Calculated properties

Pmmn Cu3Sn(100) on R-3m PtCoO2(0001); r2SCAN+rVV10; work of separation: 5.07 J/m2; closest atomic contact across the interface: 2.60 Å; contact potential difference: -0.55 eV
Y2GeO5(20-1) (C2/c)/YOF(0001) (R-3m); r2SCAN+rVV10 with HSE06 band edges; valence band offset of the film with respect to the substrate: 0.10 eV; conduction band offset of the film with respect to the substrate: -0.69 eV
a-ZrO2 in contact with SiGe; r2SCAN with hybrid band edges, after melting in r2SCAN (remark: this method failed its lab check); conduction band offset of the insulator with respect to the semiconductor: 1.351 eV; valence band offset of the semiconductor with respect to the insulator: 3.216 eV
Bi2In4S9(101) (P2_1/m)/KTbS2(0001) (R-3m); r2SCAN+rVV10 with HSE06 band edges (remark: 4f levels left out); valence band offset of the film with respect to the substrate: -0.93 eV; conduction band offset of the film with respect to the substrate: -1.77 eV
interface between LaIr2 and CdSe(000-1); r²SCAN; interfacial energy: -0.33 J/m2
interface between NiSi and Si(001), with Cl segregation; r²SCAN; interfacial energy: 1.29 J/m2
bilayer with PtSeS on top of MoSe2; HSE06 with r2SCAN's spin-orbit shift; computed energy gap of the bottom layer: 1.795 eV; computed energy gap of the top layer: 2.111 eV
Nb3Zn/a-ZrO2 stack; r2SCAN with HSE06 band edges (remark: a learned potential made the glass; doubtful); hole injection barrier: 4.052 eV
BaO(100) (Fm-3m)/BiI3(0001) (R-3) junction; r2SCAN+rVV10; work of separation: 0.33 J/m2; closest atomic contact across the interface: 3.16 Å; dipole potential step across the interface: -0.97 eV
ScPdSb(110) (F-43m)/ZnSnSb2(110) (I-42d); r2SCAN+rVV10 with HSE06 band edges; valence band offset of the film with respect to the substrate: 0.45 eV; conduction band offset of the film with respect to the substrate: 0.49 eV
I4/mmm TaNi2(001) on P4/nmm ThOTe(001); r2SCAN+rVV10 (remark: this method failed a lab check: work of separation); work of separation: 1.36 J/m2
Pm-3m TmAu(110) on F-43m BAs(110); r2SCAN+rVV10 (remark: this method failed a lab check: work of separation); work of separation: 2.34 J/m2
GaAs0.4375Sb0.5625/In0.8125Al0.1875As on GaSb(001); HSE06 + spin-orbit coupling; conduction band offset of the second layer with respect to the first layer: -0.230 eV; valence band offset of the first layer with respect to the second layer: 0.544 eV; computed energy gap of the first layer: 0.234 eV; computed energy gap of the second layer: 0.548 eV
Pm-3m ScAl3(110) on P63/mmc RhTe(10-10); r2SCAN+rVV10; work of separation: 2.11 J/m2; closest atomic contact across the interface: 2.66 Å; contact potential difference: -1.28 eV
MgW on amorphous SiO2; r2SCAN with HSE06 band edges (remark: a learned potential made the glass; doubtful); hole injection barrier: 5.904 eV
LuIr2(110) (Fd-3m)/YZn(110) (Pm-3m) junction; r2SCAN+rVV10; work of separation: 3.88 J/m2; closest atomic contact across the interface: 2.43 Å; contact potential difference: 0.77 eV